First-principles data

When CrTiHf4C2N4 in Amm2, No. 38 is calculated with GGA-PBEsol, the ΔH_f is -1.42 eV per atom. We ran GGA-PBE on Ti substituting for Y in YLuO3 in P3m1 (1 in 6) and found that its theoretical largest E_g near the Fermi energy is 3.442 eV and its theoretical energy separation between the highest filled and lowest empty states is 0.000 eV.